Calculations on the gas-phase protolysis Al(CH3)2Cl + CH3C(O)OH → Al(CH3C(O)O)(CH3)2 + HCl with PBE0-D3(BJ)//ωB97X-D3(BJ) (remark: the same calculation in ωB97M-V missed its lab check on activation energies) yield an activation enthalpy at 298 K relative to the separated reactants on the singlet surface of -21.5 kJ/mol.

Calculations on the gas-phase formation of SiHI2OCH2CH3 and H2 from SiH2I2 and CH3CH2OH by protonolysis with PW6B95-D3(BJ)//ωB97X-D3(BJ) (remark: the same calculation in ωB97M-V missed its lab check on activation energies) yield an activation enthalpy at 298 K relative to the separated reactants on the singlet surface of 104.6 kJ/mol.

With PBE0-D3(BJ)//ωB97X-D3(BJ), we obtain for the gas-phase reaction Hf(MeCp)2(CH3)2 + Si(OH)(CH3)(OSiH3)2 → Hf(OSi(CH3)(OSiH3)2)(MeCp)2(CH3) + CH4 (second reactant: a molecular model of a silanol beside a methyl; surface modeled: a low-k organosilicate) (remark: not checked against measurements) an activation enthalpy at 298 K relative to the separated reactants on the singlet surface of -3.9 kJ/mol.

Calculations on the gas-phase abstraction reaction of Cl atoms with Si(CH3)4 to give Si(CH2)(CH3)3 and HCl with PBE0-D3(BJ)//ωB97X-D3(BJ) (remark: the same calculation in ωB97M-V missed its lab check on activation energies; the saddle lies below the separated products) yield an enthalpy of activation at 298 K (doublet pathway, from separated reactants) of -35.2 kJ/mol.

With ωB97M-V//ωB97X-D3(BJ), we obtain for the gas-phase formation of Mo(NH2NH)F4 and HF from MoF5 and N2H4 by protonolysis (remark: this method missed its lab check on activation energies; the saddle lies below the separated products) an enthalpy of activation at 298 K (doublet pathway, from separated reactants) of -43.1 kJ/mol.

Calculations on the gas-phase abstraction reaction of O atoms with Ga(CH3)3 to give Ga(CH2)(CH3)2 and OH with PBE0-D3(BJ)//ωB97X-D3(BJ) (remark: the same calculation in ωB97M-V missed its lab check on activation energies; the saddle lies below the separated products) yield an activation enthalpy at 298 K relative to the separated reactants on the triplet surface of -68.1 kJ/mol.

Calculations on the reaction ReCl5(g) + SiH4(g) → Re(SiH3)Cl4(g) + HCl(g) with PBE0-D3(BJ)//ωB97X-D3(BJ) (remark: not checked against measurements; strong spin-orbit coupling is left out) yield an activation enthalpy at 298 K relative to the separated reactants on the triplet surface of 79.7 kJ/mol.

With ωB97M-V//ωB97X-D3(BJ), we obtain for the gas-phase formation of WO(CH3O)2Cl2 and HCl from WO(CH3O)Cl3 and CH3OH by protonolysis (remark: this method missed its lab check on activation energies) an activation enthalpy at 298 K relative to the separated reactants on the singlet surface of -12.8 kJ/mol.

Calculations on the gas-phase ligand exchange via proton transfer RuCl4 + (CH3)3CNH2 → Ru((CH3)3CNH)Cl3 + HCl with PW6B95-D3(BJ)//ωB97X-D3(BJ) (remark: the same calculation in ωB97M-V missed its lab check on activation energies; a ground state's spin is unsure) yield an activation enthalpy at 298 K relative to the separated reactants on the singlet surface of 24.3 kJ/mol.

Calculations on the gas-phase addition MoO2Cl2 + HCOOH → MoO(HCOO)(OH)Cl2 with CCSD(T)//ωB97X-D3(BJ) (remark: not checked against measurements; its basis overbinds saddles with such heavy atoms, so the barrier is probably too low) yield an activation enthalpy at 298 K relative to the separated reactants on the singlet surface of 22.5 kJ/mol.

With PBE0-D3(BJ)//ωB97X-D3(BJ), we obtain for the gas-phase abstraction Ru(cymene)(tmm) + F → Ru(cyclo[C(C(CH3)2)CHCHC(CH3)CHCH])(tmm) + HF (cymene: p-cymene, tmm: trimethylenemethane) (remark: the same calculation in ωB97M-V missed its lab check on activation energies) an enthalpy of activation at 298 K (doublet pathway, from separated reactants) of -155.8 kJ/mol.

With PBE0-D3(BJ)//ωB97X-D3(BJ), we obtain for the gas-phase formation of WO(OH)4 and HCl from WO(OH)3Cl and H2O by protonolysis (remark: the same calculation in ωB97M-V missed its lab check on activation energies; the saddle lies below the separated products) an activation enthalpy at 298 K relative to the separated reactants on the singlet surface of -0.9 kJ/mol.